First-principles data

The (211) surface plane of Cu$_6$CdAl$_8$ThO$_{24}$ [Pm$\bar{3}$] was studied in DFT-r2SCAN (remark: may be polar), where its E$_{surf}$ equals 1.9 J/m2.